crystal, space group, system, method, remark, result
Zr₂VAl₃ intermetallic, "R3̄m, rhombohedral", -, HSE, -, magnetic moment per atom 0.30 μB per atom
aluminum gallium oxide (Al₃GaO₄), "P1, triclinic", +2.4% uniaxial strain along [001], HSE, -, calculated minimum vertical band gap 3.617 eV
magnesium cadmium zinc telluride (Mg₂CdZn₂Te₅), "I4̄m2, tetragonal", -, MS-PBEl, -, conduction-band effective mass 0.14 m₀
spinel Ge₂SiN₄, -, +2% biaxial strain in the (111) plane, r²SCAN, -, elastic strain energy 15.68 meV atom⁻¹; ⟨σ∥⟩ (tension positive) 12.92 GPa
Mg4ZnS3Se2, R3m, -0.5% biaxial strain in the (0001) plane, PET-OMat-S (machine-learned potential), -, atomic volume 23.8 Å3/atom
TlGaO₂Cl₂, "C2/c, monoclinic", -, rVV10, -, conduction-band effective mass 0.23 m₀
AgGaSTe, "Cc, monoclinic", -, GGA-PBEsol, -, atomic volume 25.0 Å3/atom
barium strontium bismuth sulfide (BaSrBi₂S₅), "Cm, monoclinic", +3.6% shear strain between [100] and [010], r²SCAN, -, elastic strain energy 2.950 meV atom⁻¹; shear component of the stress tensor 0.888 GPa
titanium molybdenum silicide (Ti₂MoSi₆), "C222, orthorhombic", -, GGA-PBEsol, -, atomic volume 13.6 Å3/atom
CaSn₂ intermetallic, "Cmcm, orthorhombic", -, HISS, doubtful, DOS near EF (about ±0.2 eV) 0.482 states/eV per atom
RuGe2, C2/m, -, HSE, doubtful, calculated minimum vertical band gap 0.560 eV
Ag₂CoSn intermetallic, "P6₃/mmc, hexagonal", on the lattice of Mg2CoSn, DFT-LDA, -, DOS near EF (about ±0.2 eV) 0.911 states/eV per atom; near-EF spin polarization -49.76 %; largest atomic spin magnetic moment 1.028 Bohr magnetons
Ni₄ZnAl₃ intermetallic, "P4/mmm, tetragonal", -, GGA-PBEsol, -, electrical resistivity at 300 K 6.9 μΩ cm
Al₂B₃P₄Sb, "R3m, rhombohedral", -, HSE, -, calculated bandgap 1.06 eV
HfZr2Cu, P4/mmm, -0.8% biaxial strain in the (001) plane, DFT-LDA, without LO-TO splitting, maximum zone-center phonon frequency (no LO-TO splitting) 185 1/cm
YCuOS, R-3m, -, evGW0@r²SCAN, -, calculated bandgap 2.55 eV
TaVNi6, Cmmm, "+3% uniaxial strain along [100], other dimensions held", r²SCAN+SOC, -, DOS near EF (about ±0.2 eV) 0.537 states/eV per atom
zirconium vanadium copper germanide (ZrVCu₂Ge₄), "P4mm, tetragonal", -, GGA-PBEsol, -, lowest zone-centre optic mode frequency (negative when imaginary) 97.90 1/cm; ρph(300 K) in the ab plane 27.14 μΩ cm; phonon-limited resistivity along the c axis at room temperature 69.08 μΩ cm; e-ph coupling constant 0.200; electron mean free path at room temperature 10.53 nm
In₃Ga₂P₄Sb, "R3m, rhombohedral", +1.6% biaxial strain in the (0001) plane, GFN1-xTB (tight binding), -, elastic strain energy 4.270 meV atom⁻¹; ⟨σ∥⟩ (tension positive) 1.638 GPa
strontium titanium tin oxide (Sr₂TiSnO₆), "C2/m, monoclinic", -, GGA-PBEsol, -, calculated bandgap 3.04 eV
Cs₄H₄TeSSe₂, "Cm, monoclinic", -, GGA-PBEsol, -, atomic volume 33.0 Å3/atom
CdGeP₂ chalcopyrite, -, -, HSE, without LO-TO splitting, maximum zone-center phonon frequency (no LO-TO splitting) 393 1/cm
NbV2Si6, C222, -, HSE, -, DOS near EF (about ±0.2 eV) 0.341 states/eV per atom
YCd2AsO6, R3, -, HSE, -, ρ 6.683 g cm⁻³; mean distance to the closest neighbouring atom 1.951 Å; cell length a 5.456 Å; cell length c 14.01 Å; ⟨d⟩ from the As site to its 6 NNs 1.843 Å
K2HfCl2I4, C2/m, -, GGA-PBEsol, -, directionally averaged hole effective mass (harmonic mean) 0.933 m₀
CsKTl₂Pb₂ intermetallic, "P4mm, tetragonal", -, r²SCAN, -, Hill shear modulus 6.55 GPa; isotropic Young's modulus in the Voigt–Reuss–Hill (VRH) scheme 16.92 GPa; elastic stiffness constant C11 26.75 GPa; elastic stiffness constant C12 10.49 GPa; elastic stiffness constant C13 9.28 GPa; elastic stiffness constant C33 15.67 GPa
sodium lanthanum silver telluride (NaLa₂AgTe₄), "P2/m, monoclinic", -, HSE, without LO-TO splitting, maximum zone-center phonon frequency (no LO-TO splitting) 161 1/cm
Ta₂W₂Ru intermetallic, "P1̄, triclinic", -, rev-vdW-DF2, -, DOS near EF (about ±0.4 eV) 0.730 states/eV per atom
MgAuSn intermetallic, "F4̄3m, cubic", on the lattice of MgCuSn, r²SCAN, -, calculated bandgap 0.00 eV
lead tin oxide (Pb₃SnO₆), "R3̄, rhombohedral", "+2% uniaxial strain along [11-20], other dimensions held", r²SCAN, -, lowest zone-centre optic mode frequency (negative when imaginary) 62.01 1/cm; ε∞ (isotropic average) 6.620; static refractive index n(0) averaged over directions 2.573
calcium lead bismuth antimonide (Ca₃Pb₆BiSb₂), "C2/m, monoclinic", -, PET-OMat-S (machine-learned potential), -, atomic volume 30.4 Å3/atom
MoCo₂ intermetallic, "Immm, orthorhombic", -, GGA-PBEsol, -, magnetic moment per atom 0.31 μB per atom